Calculated properties

calcite-type CoCO₃ was studied in DFT-HSE06, where its calculated gap between filled and empty levels equals 4.441 eV and its largest spin moment on one atom equals 2.661 μB.
A Sb atom occupying a Sn lattice site (SbSn) in kesterite-type Cu₂ZnSnS₄ (1 in 4) was studied in DFT-PBE, where its calculated gap between filled and empty levels equals 0.000 eV.
Within HSEsol, neutral interstitial Sn (Snᵢ) in Pt1 Se8 Sn3 (P3̄m1) (36-atom cell) (remark: doubtful: the step to a band edge, which was taken from another method's bands, may not hold here) is found to have a calculated gap between filled and empty levels of 0.000 eV.
Within DFT-HSE06, a Nb atom occupying a Sn lattice site (NbSn) (next to 6 Se) in S1 Se3 Sn2 (P3m1) (1 in 8) (remark: doubtful: the step to a band edge, which was taken from another method's bands, may not hold here) is found to have a calculated gap between filled and empty levels of 0.000 eV.
Si1 Sn1 (Pmm2) was studied in DFT-r2SCAN, where its calculated gap between filled and empty levels equals 0.040 eV.
A Pb atom occupying a Ga lattice site (PbGa) in Al1 Ga1 In1 P1 Sb2 (P2₁) (1 in 4) was studied in DFT-PBEsol, where its calculated gap between filled and empty levels equals 0.000 eV.
A neutral Pb interstitial in PbGeSi14 (P-42m) (32-atom cell) was studied in RPBE, where its calculated gap between filled and empty levels equals 0.000 eV.
A neutral Br vacancy (VBr) in Br1 O1 Sb1 (P4/nmm) (24-atom cell) was studied in r2SCANh, where its calculated gap between filled and empty levels equals 0.000 eV.
Bi substituting for W in WMoS2Se2 (P3m1) (1 in 4) was studied in GFN1-xTB (tight binding) (remark: doubtful: it relaxed to a cell whose proportions differ from the given one's by over 8%), where its calculated gap between filled and empty levels equals 0.000 eV.
A neutral W vacancy (site 2 of 3) in W3MoS8 (Pmm2) (24-atom cell) was studied in DFT-HSE06, where its calculated gap between filled and empty levels equals 0.109 eV.
As1 Cd2 Cl1 (P3m1) (under -1.2% of biaxial strain in the (0001) plane (on the ordered crystal's own axes)) was studied in MS2, where its calculated gap between filled and empty levels equals 0.000 eV.
A neutral In vacancy (site 3 of 5) in In5AlN6 (P3m1) (36-atom cell) was studied in DFT-PBEsol, where its calculated gap between filled and empty levels equals 0.036 eV.
A Hg atom occupying an In lattice site (HgIn) (site 1 of 2) in Al2 Ga1 In2 Sb5 (Cm) (25% Hg) was studied in SCAN, where its calculated gap between filled and empty levels equals 0.000 eV.
Within DFT-PBEsol, Al1 As3 Ga2 (P3m1) (under +3% of biaxial strain in the (0001) plane ({111} on the underlying cubic axes)) is found to have a calculated gap between filled and empty levels of 0.160 eV.
Within WC, Al3NPAs (P3m1) is found to have a calculated gap between filled and empty levels of 0.000 eV.
As substituting for Se (site 3 of 3) in Hf2ZrS3Se3 (P3m1) (1 in 12) was studied in PBE+D3(BJ), where its calculated gap between filled and empty levels equals 0.000 eV.